Al2MgLa3 (P-3m1)
functional: DFT-r2SCAN
net magnetization: 0.00 Bohr magnetons per atom

Pb2CuB2O6 (P21/c)
functional: DFT-r2SCAN
remark: the magnetic order is undecided
net magnetization: 0.09 Bohr magnetons per atom